Computed values

Ba2Mg in I4/mmm by vdW-DF2 → lowest optical phonon at the zone centre (negative if imaginary) 54.82 cm⁻¹
ScI3 in R-3, +3% biaxial strain in the (0001) plane by rVV10 (remark: without LO-TO splitting) → top optical phonon 231 cm-1
ScAl2Ga2N5 in R3m by DFT-HSE06 → theoretical band gap 3.67 eV
Zr3AlCN in P-3m1 by DFT-r2SCAN → phonon-limited resistivity at 300 K 63.6 μΩ cm